Calculated properties

the aqueous oxidation of the Ge-Ge bond of GeH2(GeH3)-GeH3 (a cluster model of germanium) by HO2⁻, 4 further explicit waters, etchant at 1 mol/L, one-step oxidation by ωB97M-V/C-PCM//B3LYP-D4 (remark: this method missed its lab check; probably too high, as this functional overestimates saddles with a long O-O bond; ωB97M-V's barriers for Ge and SiGe are far above those from measured etch rates) → ΔG‡(25 °C, largest rise from reactants or any earlier minimum) 113.7 kJ/mol, log10 of the Eyring rate constant per bond (s⁻¹) at 25 °C and 1 M etchant -7.1
zinc blende ZnS with Cd on 33.3% of the cation sites, stress-free, one quasi-random Zn32Cd16S48 cell by r2SCAN+rVV10 (remark: not checked against measurements) → a lattice parameter 5.525 Å
initially clean W(110) after adsorption of 14.2 N atoms per nm², 0.85 nm² cell by r2SCAN+rVV10 (remark: a rebuilt layer, which a real surface needn't reach; from a provisional projection) → ⟨ICOHP⟩ of intact W–W back bonds, before modification, surface W sites taking up 3 added N -2.60 eV, post-modification mean ICOHP of surviving W-W back bonds at surface W bonded to 3 added N -1.55 eV
wurtzite Al0.67Sc0.33N(0001) capacitor with short-circuited Mo(110) electrodes, 8 cation planes thick, ordered alloy with zigzag chains of the rarer cation, bcc Mo strained to fit the film, abrupt single-domain model, with 1/3 N added for each outermost cation at its top interface, polarized away from the top interface by r2SCAN+rVV10 (remark: not checked against measurements; an electrode reconstructed) → out-of-plane zero-field polarization of the structure at the film center, relative to the layered hexagonal phase 108.0 μC cm⁻², D-field in the middle of the film 108.7 μC cm⁻², mid-film strain along the film normal, referenced to bulk with identical in-plane lattice constants 0.2 %
wurtzite GaN, Mg(Ga)–Mg(Ga) center, charge -1, spin 1/2, about Cs symmetry by PBEsol on HSE06 geometries → total spin population on the Ga atoms 0.00 electrons, total spin population on the Mg atoms 0.02 electrons, total spin population on the N atoms 0.98 electrons
the aqueous cleavage of the Si-O bond of Si(OH)3-OAs(OH)2 (a cluster model of arsenic-doped oxide) by HO2⁻ (keeping its O-O bond), 3 further explicit waters, etchant at 1 mol/L, associative path by ωB97M-V/SMD//B3LYP-D4 (remark: this method missed its lab check; the change with temperature is unreliable) → ΔG‡(80 °C, largest rise from reactants or any earlier minimum) 38.2 kJ/mol, log10 of the Eyring rate constant per bond (s⁻¹) at 80 °C and 1 M etchant 7.2
CdSe (No. 186), wurtzite structure, in shear on (10-10) along [-12-10], other stresses relaxed by DFT-r2SCAN (remark: not checked against measurements) → engineering shear strain at peak shear stress 28 %
bixbyite In2O3, N(O), charge +3, C1 symmetry, local vibrational mode: the only one, mainly a stretch of O-N by DFT-r2SCAN → kinetic energy distribution (KED) fraction for the N atom in the defect 0.53, mode kinetic energy fraction on O at 1.27 Å from the defect's N 0.47, angular deviation from ⟨110⟩ of the motion of the nitrogen atom in the defect 3 degrees
alpha-quartz SiO2 (No. 154), Zr(Si)–F(O) center, charge 0, spin 1/2, about C1 symmetry, nucleus: O with 1 Si at 1.60 Å and 1 Zr at 1.93 Å, 1.93 Å from the atom with the most spin by r2SCAN on HSE06 geometries (remark: this charge is never the stable one) → ¹⁷O quadrupole coupling constant -2.15 MHz, ∫(ρ↑ − ρ↓) dV over the atom's Voronoi cell 0.020 electrons
monoclinic HfO2, W(Hf)–Si(Hf) center, charge -1, spin 1/2, about C1 symmetry, nucleus: Si with 3 O at 1.67 to 1.70 Å, part of the defect, 4.2 Å from the atom with the most spin by DD-PBE0 on HSE06 geometries (remark: may be spin-contaminated) → ∫(ρ↑ − ρ↓) dV over the atom's Voronoi cell -0.598 electrons
Ru(acac)2(CO)2* ⟶ Ru(CH3C(O)CHC(CH2)O)(acac)(CO)2* + H* over Ru(10-15) at a precoverage of 5.9 Si nm⁻², 1.69 nm² cell, acac: acetylacetonate by RPBE//rev-vdW-DF2 (remark: the reactant is unbound in this method, so this means little) → activation energy (Ea) relative to the adsorbed reactant state 0.70 eV
wurtzite AlN, Cr(Al), net spin 2 μB at charge +1 and 3 μB at charge 0 by HISS (remark: this method missed its lab check) → trap level Et − Ev (0/+1) 2.59 eV, trap depth Ec − Et (0/+1) 4.03 eV